DFT results

revTPSS gives PdCl2 in Pnnm (on the lattice of CrCl2) a DOS within ~0.4 eV of EF of 0.457 states/eV per atom. DFT-PBEsol predicts that Co₈Si₃Ge in No. 6 (no spin) has a DOS within ~0.4 eV of EF of 1.036 states/eV per atom and an energy difference ΔE relative to the calculation started from ferromagnetic (FM) order of 4.13 meV per Co atom.